Simulation summary

According to r²SCAN+rVV10, the reaction In-O-H* + ZnEt2 → In-O-ZnEt* + C2H6 (next cycle's ligand exchange; following O-H* + InMe3 → O-InMe2* + CH4 and then O-InMe2* + H2O → O-InMe(OH)* + CH4 and then O-InMe(OH)* + H2O → O-In(OH)2* + CH4; the grafted In is bonded to one O and one OH of the surface) on α-cristobalite SiO2(101) slab with 4.9 single Si–OH groups per square nanometer of surface (1.63 nm² cell) (remark: this method missed its lab check on barriers; other bonds change too; the starting surface has a lower form) has a reverse activation barrier E_a,r with respect to the adsorbed products of 1.62 eV.
According to r²SCAN+rVV10//rev-vdW-DF2, the reaction ScCp2Cl* → ScCp2* + Cl* on Al/Sc-terminated Al3Sc(111) precovered with 2.5 (Cp) per nm² (2.03 nm² cell) (remark: the same calculation in rev-vdW-DF2 missed its lab check on clean surfaces' barriers; an adsorbed state may be short-lived; the surface itself rearranges) has an activation energy (E_a) relative to the adsorbed reactant state of 0.84 eV.